With CCSD(T)//ωB97X-D3(BJ), we obtain for the gas-phase dissociative electron attachment e⁻ + AlH2(iPr) → AlH2⁻ + iPr (remark: not checked against measurements) a reaction threshold energy from thermochemistry at 0 K of 1.93 eV.